Simulation summary

With PBEsol (partly with r2SCAN force constants) + T-matrix and Boltzmann transport, we obtain for W$_{\mathrm{Al}}$ in wurtzite AlN (space group P6$_{3}$mc, no. 186) (charge +3, no free-carrier scattering, averaged over directions) (remark: the same calculation in r2SCAN missed its lab check on dopants that give free carriers; the defect's scattering is probably a little low) a critical defect density n$_{c}$ for a 10% loss of lattice thermal conductivity (LTC) at 300 K of 1.4e+18 cm⁻³ and a critical defect density n$_{c}$ for a 50% loss of lattice thermal conductivity (LTC) at 300 K of 2.4e+19 cm⁻³. With HSE06 (partly with r2SCAN force constants) + T-matrix and Boltzmann transport, we obtain for interstitial W in zinc-blende GaAs (space group F-43m) (neutral) (remark: the same calculation in r2SCAN missed its lab check; from a small supercell, whose images affect the defect strongly) a critical defect density n$_{c}$ for a 10% loss of lattice thermal conductivity (LTC) at 300 K of 3.9e+18 cm⁻³ and a critical defect density n$_{c}$ for a 50% loss of lattice thermal conductivity (LTC) at 300 K of 5.9e+19 cm⁻³. With PBEsol (partly with r2SCAN force constants) + T-matrix and Boltzmann transport, we obtain for Sn$_{\mathrm{As}}$ in zinc-blende InAs (space group F-43m, no. 216) (charge -1, no free-carrier scattering) (remark: the same calculation in r2SCAN missed its lab check on dopants that give free carriers; the defect's scattering is probably a little low; the host's gap nearly or wholly closes in this functional) a critical defect density n$_{c}$ for a 10% loss of lattice thermal conductivity (LTC) at 300 K of 1.5e+19 cm⁻³ and a critical defect density n$_{c}$ for a 50% loss of lattice thermal conductivity (LTC) at 300 K of 4.1e+20 cm⁻³. With HSE06 (partly with r2SCAN force constants) + T-matrix and Boltzmann transport, we obtain for interstitial Cu in 4H-SiC (space group P63mc) (4H polytype, charge +1, no free-carrier scattering, averaged over directions) (remark: the same calculation in r2SCAN missed its lab check on dopants that give free carriers; the defect's scattering is probably a little low; from a small supercell, whose images affect the defect strongly) a critical defect density n$_{c}$ for a 10% loss of lattice thermal conductivity (LTC) at 300 K of 1.8e+18 cm⁻³ and a critical defect density n$_{c}$ for a 50% loss of lattice thermal conductivity (LTC) at 300 K of 5.4e+19 cm⁻³. Calculations on As$_{\mathrm{Ga}}$ in alpha-Ga$_{2}$O$_{3}$ (charge +2, no free-carrier scattering, averaged over directions) with HSE06 (partly with r2SCAN force constants) + T-matrix and Boltzmann transport (remark: the same calculation in r2SCAN missed its lab check on dopants that give free carriers; the defect's scattering is probably a little low) yield a critical defect density n$_{c}$ for a 10% loss of lattice thermal conductivity (LTC) at 300 K of 1.9e+20 cm⁻³. With PBEsol (partly with r2SCAN force constants) + T-matrix and Boltzmann transport, we obtain for H$_{\mathrm{C}}$ in C (space group Fd-3m, no. 227) (charge -1, 2 unpaired electrons, H relaxed off the site, no free-carrier scattering) (remark: the same calculation in r2SCAN missed its lab check on dopants that give free carriers; leaves out scattering by the defect's spin or reorientation; from a small supercell, whose images affect the defect strongly) a critical defect density n$_{c}$ for a 10% loss of lattice thermal conductivity (LTC) at 300 K of 2.9e+18 cm⁻³ and a critical defect density n$_{c}$ for a 50% loss of lattice thermal conductivity (LTC) at 300 K of 4.1e+19 cm⁻³. Calculations on P$_{\mathrm{O}}$ in bromellite (BeO) (neutral, 1 unpaired electron, averaged over directions) with HSE06 (partly with r2SCAN force constants) + T-matrix and Boltzmann transport (remark: the same calculation in r2SCAN missed its lab check; leaves out scattering by the defect's spin or reorientation; the change in the bonds probably reaches beyond the atoms calculated; from a small supercell, whose images affect the defect strongly) yield a critical defect density n$_{c}$ for a 10% loss of lattice thermal conductivity (LTC) at 300 K of 5e+18 cm⁻³ and a critical defect density n$_{c}$ for a 50% loss of lattice thermal conductivity (LTC) at 300 K of 5.8e+19 cm⁻³. With r2SCAN + T-matrix and Boltzmann transport, we obtain for Mg$_{\mathrm{i}}$ in bixbyite In$_{2}$O$_{3}$ (charge +2, no free-carrier scattering) (remark: this method missed its lab check on dopants that give free carriers; the defect's scattering is probably a little low) a critical defect density n$_{c}$ for a 10% loss of lattice thermal conductivity (LTC) at 300 K of 6.2e+19 cm⁻³. With HSE06 (partly with r2SCAN force constants) + T-matrix and Boltzmann transport, we obtain for interstitial Ni in wurtzite GaN (space group P63mc) (charge +2, 2 unpaired electrons, no free-carrier scattering, averaged over directions) (remark: the same calculation in r2SCAN missed its lab check on dopants that give free carriers; the defect's scattering is probably a little low; leaves out scattering by the defect's spin or reorientation) a critical defect density n$_{c}$ for a 10% loss of lattice thermal conductivity (LTC) at 300 K of 6.7e+18 cm⁻³ and a critical defect density n$_{c}$ for a 50% loss of lattice thermal conductivity (LTC) at 300 K of 1.1e+20 cm⁻³. Calculations on F on P's site in zinc-blende GaP (space group F-43m) (charge +2, F relaxed off the site, no free-carrier scattering) with HSE06 (partly with r2SCAN force constants) + T-matrix and Boltzmann transport (remark: the same calculation in r2SCAN missed its lab check on dopants that give free carriers; the defect's scattering is probably a little low) yield a critical defect density n$_{c}$ for a 10% loss of lattice thermal conductivity (LTC) at 300 K of 1e+18 cm⁻³ and a critical defect density n$_{c}$ for a 50% loss of lattice thermal conductivity (LTC) at 300 K of 1.8e+19 cm⁻³. Calculations on H$_{\mathrm{N}}$ in zinc-blende BN (charge -2, H relaxed off the site, like an interstitial beside a vacancy, no free-carrier scattering) with HSE06 (partly with r2SCAN force constants) + T-matrix and Boltzmann transport (remark: the same calculation in r2SCAN missed its lab check on dopants that give free carriers; the defect's scattering is probably a little low; from a small supercell, whose images affect the defect strongly) yield a critical defect density n$_{c}$ for a 10% loss of lattice thermal conductivity (LTC) at 300 K of 5e+18 cm⁻³ and a critical defect density n$_{c}$ for a 50% loss of lattice thermal conductivity (LTC) at 300 K of 6.5e+19 cm⁻³. With PBEsol (partly with r2SCAN force constants) + T-matrix and Boltzmann transport, we obtain for C$_{\mathrm{Al}}$ in zinc-blende AlAs (space group F-43m, no. 216) (neutral, 1 unpaired electron) (remark: the same calculation in r2SCAN missed its lab check; leaves out scattering by the defect's spin or reorientation; the change in the bonds probably reaches beyond the atoms calculated; from a small supercell, whose images affect the defect strongly) a critical defect density n$_{c}$ for a 10% loss of lattice thermal conductivity (LTC) at 300 K of 1.6e+19 cm⁻³ and a critical defect density n$_{c}$ for a 50% loss of lattice thermal conductivity (LTC) at 300 K of 2.3e+20 cm⁻³.